Simulation summary

- a-InGaZnO (In:Ga:Zn = 3:1:1), Ga atom (neighbours O at 1.93, 1.94, 1.98 and 1.98 Å; H at 1.74 Å; nearest metal In at 3.12 Å; 1.58 Å from the defect) at an O vacancy holding one H (charge +1; as H on metal; the missing O was bonded to 2 In and 1 Ga; nearest metals Ga at 1.6 Å, In at 2.2 Å, In at 2.6 Å, In at 3.2 Å and In at 3.6 Å): DFT (r2SCAN) (remark: not checked against measurements; a learned potential made the glass; without the cell's charged background, about 0.2 eV higher per unit of positive charge; with the core hole its sign may differ) initial-state Ga 1s binding-energy shift (relative to its element's mean in the defect-free film) 0.66 eV, initial-state Ga 1s binding-energy shift (relative to the same atom without the defect) 0.34 eV
- a-InGaZnO (In:Ga:Zn = 1:2:1), Ga atom (neighbours O at 1.81, 1.83 and 1.92 Å; H at 1.58 Å; nearest metal Zn at 2.78 Å; 1.58 Å from the defect) at an O vacancy holding two H (charge +2; as one H on metal and a hydroxyl; the missing O was bonded to 1 In, 2 Ga and 1 Zn; nearest metals Ga at 1.7 Å, Ga at 2.2 Å, In at 2.4 Å, Zn at 2.5 Å and Zn at 3.6 Å): DFT (r2SCAN) (remark: not checked against measurements; a learned potential made the glass; without the cell's charged background, about 0.2 eV higher per unit of positive charge; with the core hole its sign may differ) initial-state Ga 1s binding-energy shift (relative to its element's mean in the defect-free film) 0.02 eV, initial-state Ga 1s binding-energy shift (relative to the same atom without the defect) 0.09 eV
- a-InGaZnO (In:Ga:Zn = 1:3:2), Ga atom (with a share of the trapped electrons; neighbours O at 1.85, 1.88 and 1.98 Å; nearest metal Ga at 2.40 Å; 5.26 Å from the defect) at interstitial H (charge -1; as a hydroxyl; nearest metals Zn at 2.6 Å, In at 2.6 Å, In at 2.7 Å, Ga at 3.0 Å and Ga at 3.1 Å): DFT (r2SCAN) (remark: not checked against measurements; a learned potential made the glass; metals trap two of the electrons, and in HSE06 such forms are almost never as stable as charge +1; without the cell's charged background, about 0.2 eV higher per unit of positive charge; with the core hole its sign may differ) initial-state Ga 1s binding-energy shift (relative to its element's mean in the defect-free film) -0.07 eV, initial-state Ga 1s binding-energy shift (relative to the same atom without the defect) -0.21 eV
- melt-quenched amorphous InGaZnO4 (quench rate 270 K/ps), Ga atom (bonded to 4 O; 3.96 Å from the defect) at an O vacancy (charge 0; the missing O was bonded to 1 In and 2 Zn; nearest metals Zn at 1.4 Å, In at 1.7 Å, Zn at 1.8 Å, In at 3.2 Å and Zn at 3.5 Å): DFT (r2SCAN) (remark: not checked against measurements; a learned potential made the glass; the structure isn't a minimum in HSE06; with the core hole its sign may differ) initial-state Ga 1s binding-energy shift (relative to its element's mean in the defect-free film) 0.20 eV, initial-state Ga 1s binding-energy shift (relative to the same atom without the defect) -0.03 eV
- amorphous Ga2O3, Ga atom (bonded to 5 O; 3.54 Å from the defect) at interstitial H (charge +1; as a hydroxyl; nearest metals Ga at 2.5 Å, Ga at 2.6 Å, Ga at 2.9 Å, Ga at 3.0 Å and Ga at 3.3 Å): DFT (r2SCAN) (remark: not checked against measurements; a learned potential made the glass; without the cell's charged background, about 0.2 eV higher per unit of positive charge; with the core hole its sign may differ) initial-state Ga 1s binding-energy shift (relative to its element's mean in the defect-free film) -0.14 eV, initial-state Ga 1s binding-energy shift (relative to the same atom without the defect) 0.17 eV
- amorphous indium-gallium oxide (1:1 In:Ga), Ga atom (bonded to 5 O; 3.19 Å from the defect) at an O vacancy holding two H (charge 0; as two H on metals; the missing O was bonded to 2 In and 1 Ga; nearest metals Ga at 1.9 Å, In at 2.1 Å, In at 2.2 Å, Ga at 3.6 Å and In at 3.7 Å): DFT (r2SCAN) (remark: not checked against measurements; a learned potential made the glass; with the core hole its sign may differ) initial-state Ga 1s binding-energy shift (relative to its element's mean in the defect-free film) -0.39 eV, initial-state Ga 1s binding-energy shift (relative to the same atom without the defect) -0.09 eV
- amorphous gallium-zinc oxide (1:1 Ga:Zn), Ga atom (bonded to 4 O; 2.59 Å from the defect) at interstitial H (charge -1; as H on metal; nearest metals Zn at 1.6 Å, Ga at 2.6 Å, Zn at 2.6 Å, Zn at 3.0 Å and Ga at 3.1 Å): DFT (r2SCAN) (remark: not checked against measurements; a learned potential made the glass; usually not the lowest form at this charge; without the cell's charged background, about 0.2 eV higher per unit of positive charge; with the core hole its sign may differ) initial-state Ga 1s binding-energy shift (relative to its element's mean in the defect-free film) 0.14 eV, initial-state Ga 1s binding-energy shift (relative to the same atom without the defect) 0.01 eV
- a-InGaZnO (In:Ga:Zn = 5:1:3), Ga atom (bonded to 4 O; 3.22 Å from the defect) at interstitial H (charge -1; as a hydroxyl; nearest metals Ga at 2.4 Å, Ga at 2.6 Å, Zn at 2.6 Å, In at 2.7 Å and In at 2.8 Å): DFT (r2SCAN) (remark: not checked against measurements; a learned potential made the glass; it may ionize in a larger cell; metals trap two of the electrons, and in HSE06 such forms are almost never as stable as charge +1; includes a lasting rearrangement of the glass; without the cell's charged background, about 0.2 eV higher per unit of positive charge; with the core hole its sign may differ) initial-state Ga 1s binding-energy shift (relative to its element's mean in the defect-free film) -0.37 eV, initial-state Ga 1s binding-energy shift (relative to the same atom without the defect) -0.37 eV
- a-InGaZnO (In:Ga:Zn = 2:1:3), Ga atom (bonded to 4 O; to 5 O without the defect; 2.43 Å from the defect) at an O vacancy (charge 0; the missing O was bonded to 1 In, 2 Ga and 1 Zn; nearest metals Ga at 1.5 Å, In at 1.9 Å, Zn at 2.0 Å, Ga at 2.4 Å and In at 3.2 Å): DFT (r2SCAN) (remark: not checked against measurements; a learned potential made the glass; with the core hole its sign may differ) initial-state Ga 1s binding-energy shift (relative to its element's mean in the defect-free film) 0.01 eV, initial-state Ga 1s binding-energy shift (relative to the same atom without the defect) 0.10 eV
- a-InGaZnO (In:Ga:Zn = 2:1:1), Ga atom (bonded to 4 O; 3.97 Å from the defect) at an O vacancy holding two H (charge +2; as one H on metal and a hydroxyl; the missing O was bonded to 1 In, 1 Ga and 1 Zn; nearest metals Ga at 1.8 Å, Zn at 2.1 Å, In at 2.1 Å, Ga at 3.0 Å and Zn at 3.6 Å): DFT (r2SCAN) (remark: not checked against measurements; a learned potential made the glass; includes a lasting rearrangement of the glass; without the cell's charged background, about 0.2 eV higher per unit of positive charge; with the core hole its sign may differ) initial-state Ga 1s binding-energy shift (relative to its element's mean in the defect-free film) 0.28 eV, initial-state Ga 1s binding-energy shift (relative to the same atom without the defect) 0.06 eV
- amorphous In-Ga-Zn oxide (In:Ga:Zn = 3:1:2), Ga atom (bonded to 5 O; 3.77 Å from the defect) at interstitial H (charge +1; as a hydroxyl; nearest metals Ga at 2.7 Å, In at 2.8 Å, In at 2.8 Å, In at 2.8 Å and Zn at 2.9 Å): DFT (r2SCAN) (remark: not checked against measurements; a learned potential made the glass; includes a lasting rearrangement of the glass; without the cell's charged background, about 0.2 eV higher per unit of positive charge; with the core hole its sign may differ) initial-state Ga 1s binding-energy shift (relative to its element's mean in the defect-free film) -0.08 eV, initial-state Ga 1s binding-energy shift (relative to the same atom without the defect) 0.01 eV
- amorphous indium-gallium oxide (3:1 In:Ga), Ga atom (bonded to 4 O; 3.18 Å from the defect) at interstitial H (charge -1; as H on metal; nearest metals In at 1.8 Å, In at 1.9 Å, Ga at 2.8 Å, Ga at 3.2 Å and In at 3.5 Å): DFT (r2SCAN) (remark: not checked against measurements; a learned potential made the glass; usually not the lowest form at this charge; without the cell's charged background, about 0.2 eV higher per unit of positive charge; with the core hole its sign may differ) initial-state Ga 1s binding-energy shift (relative to its element's mean in the defect-free film) -0.32 eV, initial-state Ga 1s binding-energy shift (relative to the same atom without the defect) -0.08 eV